H₃PO₄-induced splitting of the Si–N bond in a water-solvated silicon nitride cluster (Si(OH)₃-NHSiH₃), 6 extra explicit H2O, [etchant] = 1 M, associative pathway / ωB97M-V/SMD//B3LYP-D4 (remark: this method missed its lab check) / Gibbs energy of the reactant complex relative to the separated reactants (25 °C) 21.2 kJ/mol / Gibbs energy of the first transition state relative to the separated reactants (Si-O forms, 25 °C) 36.5 kJ/mol / Gibbs energy of the intermediate relative to the separated reactants (adduct, 25 °C) 2.3 kJ/mol / Gibbs energy of the second transition state relative to the separated reactants (Si-N breaks, 25 °C) 28.9 kJ/mol / Gibbs energy of the product complex relative to the separated reactants (25 °C) -26.7 kJ/mol
the aqueous cleavage of the Si-O bond of Si(CH3)3-OH (a cluster model of a low-k organosilicate) by water (helped by H3PO4), 3 further explicit waters, etchant at 1 mol/L, associative path / PBE0-D3(BJ)/SMD//B3LYP-D4 (remark: this method missed its lab check) / Gibbs energy of the reactant complex relative to the separated reactants (25 °C) 17.9 kJ/mol / Gibbs energy of the first transition state relative to the separated reactants (Si-O forms and H transfer, 25 °C) 79.6 kJ/mol / Gibbs energy of the intermediate relative to the separated reactants (adduct, 25 °C) 79.6 kJ/mol / Gibbs energy of the product complex relative to the separated reactants (25 °C) 6.4 kJ/mol
HF₂⁻ attack on a Ge(SiH₃)(OH)₂-SiH₃ cluster representing SiGe with Ge–Si bond rupture in aqueous medium, 6 extra explicit H2O, [etchant] = 1 M, associative pathway / PBE0-D3(BJ)/SMD//B3LYP-D4 (remark: this method missed its lab check) / Gibbs energy of the reactant complex relative to the separated reactants (25 °C) 10.1 kJ/mol / Gibbs energy of the first intermediate relative to the separated reactants (adduct, 25 °C) 41.2 kJ/mol / Gibbs energy of the second transition state relative to the separated reactants (Ge-Si breaks, 25 °C) 131.0 kJ/mol / Gibbs energy of the second intermediate relative to the separated reactants (with the bond broken and a new group on the center, 25 °C) 124.5 kJ/mol / Gibbs energy of the third transition state relative to the separated reactants (2 H transfers, 25 °C) 127.7 kJ/mol / Gibbs energy of the product complex relative to the separated reactants (25 °C) 8.3 kJ/mol
wet-etch step in which aqueous F⁻ breaks the Si-N bond of the SiCN cluster model SiF₃-N(CH₃)₂, 3 extra explicit H2O, [etchant] = 1 M, associative pathway / ωB97M-V/C-PCM//B3LYP-D4 (remark: this method missed its lab check) / Gibbs energy of the reactant complex relative to the separated reactants (25 °C) 46.4 kJ/mol / Gibbs energy of the first intermediate relative to the separated reactants (adduct, 25 °C) -16.1 kJ/mol / Gibbs energy of the second intermediate relative to the separated reactants (adduct, 25 °C) 7.6 kJ/mol / Gibbs energy of the third intermediate relative to the separated reactants (adduct, 25 °C) -79.1 kJ/mol / Gibbs energy of the fourth transition state relative to the separated reactants (Si-N breaks, 25 °C) -44.3 kJ/mol / Gibbs energy of the product complex relative to the separated reactants (25 °C) -81.2 kJ/mol
Si(NH₂)₃-OSiH₃ + H₂PO₄⁻ reaction in water (Si–O cleavage, silicon oxynitride cluster model), 3 extra explicit H2O, [etchant] = 1 M, associative pathway / ωB97M-V/SMD//B3LYP-D4 (remark: this method missed its lab check) / Gibbs energy of the reactant complex relative to the separated reactants (25 °C) 13.7 kJ/mol / Gibbs energy of the first transition state relative to the separated reactants (Si-O forms and H transfer, 25 °C) 39.2 kJ/mol / Gibbs energy of the first intermediate relative to the separated reactants (adduct, 25 °C) -13.8 kJ/mol / Gibbs energy of the second transition state relative to the separated reactants (H transfer, 25 °C) 1.4 kJ/mol / Gibbs energy of the second intermediate relative to the separated reactants (adduct, 25 °C) -26.0 kJ/mol / Gibbs energy of the third intermediate relative to the separated reactants (adduct, 25 °C) 9.8 kJ/mol
H₂SO₅-induced oxidation in water of the Ge–Si linkage in a GeH(SiH₃)₂–SiH₃ cluster representing SiGe, 3 extra explicit H2O, preassociated etchant at 1 mol/L, concerted oxidation / PBE0-D3(BJ)/SMD//B3LYP-D4 (remark: this method missed its lab check) / Gibbs energy of the reactant complex relative to the separated reactants (25 °C) 37.9 kJ/mol / Gibbs energy of the transition state relative to the separated reactants (Ge-O forms, Si-O forms, Ge-Si breaks, O-O breaks and H transfer, 25 °C) 106.8 kJ/mol / Gibbs energy of the product complex relative to the separated reactants (25 °C) -392.5 kJ/mol
the aqueous cleavage of the Ge-F bond of Ge(OH)3-F by F⁻, 3 further explicit waters, etchant at 1 mol/L, associative path / ωB97M-V/C-PCM//B3LYP-D4 (remark: this method missed its lab check) / Gibbs energy of the reactant complex relative to the separated reactants (25 °C) -4.4 kJ/mol / Gibbs energy of the first transition state relative to the separated reactants (Ge-F forms, 25 °C) 5.7 kJ/mol / Gibbs energy of the intermediate relative to the separated reactants (adduct, 25 °C) -31.4 kJ/mol / Gibbs energy of the second transition state relative to the separated reactants (Ge-F breaks, 25 °C) 2.5 kJ/mol / Gibbs energy of the product complex relative to the separated reactants (25 °C) -3.8 kJ/mol
aqueous-phase germanium–silicon bond oxidation of Ge(OH)₃-SiH₃ (a model cluster for SiGe) with H₂O₂ as the oxidant and F⁻ present, 3 additional explicit water molecules, 1 M preassociated etchant, stepwise oxidation / r2SCAN-D4/SMD//B3LYP-D4 (remark: this method missed its lab check) / Gibbs energy of the reactant complex relative to the separated reactants (25 °C) 1.6 kJ/mol / Gibbs energy of the first transition state relative to the separated reactants (Si-F forms, 25 °C) 37.5 kJ/mol / Gibbs energy of the first intermediate relative to the separated reactants (with the bond whole, 25 °C) 13.6 kJ/mol / Gibbs energy of the second transition state relative to the separated reactants (Ge-Si breaks, 25 °C) 26.3 kJ/mol / Gibbs energy of the second intermediate relative to the separated reactants (with the bond broken and nothing in its place, 25 °C) -13.5 kJ/mol / Gibbs energy of the third transition state relative to the separated reactants (Si-O forms and H transfer, 25 °C) -6.0 kJ/mol